Computed values

Crystal & Space group & Case & Method & Remark & Result \\
\hline
NbCu$_7$ & Fm$\bar{3}$m, no. 225 & -0.8% biaxial strain in the (001) plane & DFT-r2SCAN & - & spin polarization around the Fermi energy 37.02 % \\
Gd$_2$Au$_2$In & P4/mbm, no. 127 & - & DFT-PBEsol & doubtful & spin polarization around the Fermi energy -19.74 % \\
DyCuNiGe2 & I-4m2 & - & DFT-PBEsol & - & spin polarization around the Fermi energy -76.36 %; maximum spin magnetic moment on a single atom 4.644 Bohr magnetons \\
Mn$_3$Pd$_3$Pt$_2$Ni$_2$ & P4mm, no. 99 & - & DFT (LDA) & - & spin polarization around the Fermi energy 0.24 %; maximum spin magnetic moment on a single atom 3.509 Bohr magnetons \\
CuCrO$_4$ & Cmcm, no. 63 & +1.6% uniaxial strain along [100] & DFT-r2SCAN & - & spin polarization around the Fermi energy -94.49 %; maximum spin magnetic moment on a single atom 0.653 Bohr magnetons; E$_{strain}$ 1.298 meV atom⁻¹; stress along the uniaxial loading direction (positive for tension) 2.315 GPa \\
Hf$_2$TiVO$_8$ & Imm2, no. 44 & - & DFT-PBEsol & - & spin polarization around the Fermi energy 95.65 %; maximum spin magnetic moment on a single atom 0.916 Bohr magnetons \\
UCo$_5$Si$_3$ & P4/mmm, no. 123 & +2.25% biaxial strain in the (001) plane, other dimensions held & HISS & - & spin polarization around the Fermi energy -23.26 % \\
La$_2$Ni$_3$MnPb$_4$ & P$\bar{4}$m2, no. 115 & - & DFT (LDA) & not the ground state; doubtful & spin polarization around the Fermi energy -3.01 % \\